Calculated properties

crystal & symmetry & method & result \\
\hline
KZnGaCl4 & P21/m & HSE06 hybrid DFT & theoretical band gap 4.77 eV \\
Cu$_{3}$Pd$_{13}$S$_{7}$ & R3m & r2SCAN meta-GGA & copper 3d occupation number per atom 9.7; normalized first moment of the occupied Cu 3d projected density of states about E$_{F}$ -2.43 eV; palladium 4d occupation number per atom 9.2; normalized first moment of the occupied Pd 4d projected density of states about E$_{F}$ -2.84 eV; sulfur 3p occupation number per atom 4.5; normalized first moment of the occupied S 3p projected density of states about E$_{F}$ -4.94 eV \\
LaHfRh & P4/nmm & r2SCAN meta-GGA & interband ε$_{2}$ averaged over 800–2500 nm 19 \\
AgPtPuO$_{6}$ & P$\bar{3}$1c & r2SCAN meta-GGA & average Bader volume of Ag 16.7 Å³; average Bader volume of Pt 12.6 Å³; average Bader volume of Pu 13.5 Å³; average Bader volume of O 13.1 Å³ \\
BaPd(SeO$_{3}$)$_{2}$ & C2/c & r2SCAN meta-GGA & B$_{0}$ 42 GPa \\
CsLu$_{3}$Cu$_{2}$Te$_{6}$ & C2/m & r²SCAN+rVV10 & modulus of the copper nuclear quadrupole coupling e²Qq/h 6.35 MHz; highest pure quadrupole resonance frequency of copper 3.42 MHz \\
CaLaIn & P6$_{3}$/mmc & r2SCAN meta-GGA & unscreened plasma frequency 1.02 eV; Fermi velocity v$_{F}$ (rms) 2.98 ×10⁵ m/s; bulk resistivity × electron mean free path 152 ×10⁻¹⁶ Ω m²; minimum plasma frequency 0.76 eV; maximum plasma energy ħω_p 1.41 eV; resistivity–mean free path product along the best axis 83.6 ×10⁻¹⁶ Ω m² \\
ScMg5Pd2 & Immm & r2SCAN meta-GGA & theoretical band gap 0.00 eV \\
Zr$_{5}$O$_{2}$ & C2/c & r2SCAN meta-GGA & optical dielectric constant (real part, 633 nm) 5.4; dielectric loss factor ε″ at 633 nm wavelength 19 \\
RbNaSrCl$_{4}$ & P2$_{1}$/m & HSE06 hybrid DFT & theoretical smallest direct gap 6.04 eV; theoretical band gap in the presence of spin-orbit coupling 6.04 eV \\
MgTi$_{5}$Zn$_{6}$ & Immm & r2SCAN meta-GGA & mean Bader effective charge Q$_{B}$ of Mg 1.54 e; mean Bader effective charge Q$_{B}$ of Ti 0.99 e; mean Bader effective charge Q$_{B}$ of Zn -1.08 e \\
copper(II) phosphate & P$\bar{1}$ & r2SCAN meta-GGA & CBM effective mass 27.00 m₀ \\